Calculated properties

When Ba4HgSi (space group #11) is calculated with DFT (PBEsol), the Allen–Dynes logarithmic average frequency is 5.2 meV, the defect-free London length λL is 147 nm, the intrinsic coherence length ξ0 is 97 nm, the relative spread of the superconducting gap Δk across the Fermi surface is 44 % and the product λ⟨ω²⟩ of EPC constant and mean square phonon frequency is 41 meV².
We ran DFT (r2SCAN) on LiAl7 (space group #225) (spin-orbit: if heavy) and found that its Allen–Dynes logarithmic average frequency is 27.0 meV, its clean-limit λL (r2SCAN, SOC-corrected where applicable) is 26 nm, its ξ0 (clean limit, r2SCAN + any SOC correction) is 2251 nm and its λ × mean-squared phonon energy from r2SCAN (SOC correction included, if any) is 371 meV².
We ran DFT (r2SCAN) on NiBe3 (space group #225) (spin-orbit: if heavy) and found that its Allen–Dynes logarithmic average frequency is 25.4 meV, its clean-limit λL (r2SCAN, SOC-corrected where applicable) is 28 nm, its ξ0 (clean limit, r2SCAN + any SOC correction) is 454 nm, its relative spread of the superconducting gap over the Fermi surface (r2SCAN, with any SOC correction) is 37 % and its λ × mean-squared phonon energy from r2SCAN (SOC correction included, if any) is 781 meV².
When CoNi4Zn2Si8 (space group C2/m) (spin-orbit: if heavy) is calculated with DFT (r2SCAN), the Allen–Dynes logarithmic average frequency is 22.2 meV, the clean-limit λL (r2SCAN, SOC-corrected where applicable) is 44 nm, the ξ0 (clean limit, r2SCAN + any SOC correction) is 1269 nm and the λ × mean-squared phonon energy from r2SCAN (SOC correction included, if any) is 353 meV².
When Ru4ZnSi3 (space group #125) (spin-orbit: if heavy) is calculated with DFT (r2SCAN), the Allen–Dynes logarithmic average frequency is 22.2 meV and the λ × mean-squared phonon energy from r2SCAN (SOC correction included, if any) is 161 meV².
When Ti4CN2 (space group Cmmm) (spin-orbit: if heavy) is calculated with DFT (r2SCAN), the Allen–Dynes logarithmic average frequency is 39.2 meV and the λ × mean-squared phonon energy from r2SCAN (SOC correction included, if any) is 604 meV².
We ran DFT (r2SCAN) on cubic zirconium trialuminide (spin-orbit: if heavy) and found that its Allen–Dynes logarithmic average frequency is 24.5 meV, its clean-limit λL (r2SCAN, SOC-corrected where applicable) is 34 nm, its ξ0 (clean limit, r2SCAN + any SOC correction) is 1880 nm and its λ × mean-squared phonon energy from r2SCAN (SOC correction included, if any) is 300 meV².
When TiNbC2 (space group #166) (spin-orbit: if heavy) is calculated with DFT (r2SCAN), the Allen–Dynes logarithmic average frequency is 36.4 meV, the clean-limit λL (r2SCAN, SOC-corrected where applicable) is 42 nm, the ξ0 (clean limit, r2SCAN + any SOC correction) is 120 nm, the relative spread of the superconducting gap over the Fermi surface (r2SCAN, with any SOC correction) is 37 % and the λ × mean-squared phonon energy from r2SCAN (SOC correction included, if any) is 1313 meV².
When LiBaC12 (space group #191) (spin-orbit: if heavy) is calculated with DFT (r2SCAN), the Allen–Dynes logarithmic average frequency is 50.5 meV, the clean-limit λL (r2SCAN, SOC-corrected where applicable) is 41 nm, the ξ0 (clean limit, r2SCAN + any SOC correction) is 1563 nm and the λ × mean-squared phonon energy from r2SCAN (SOC correction included, if any) is 4767 meV².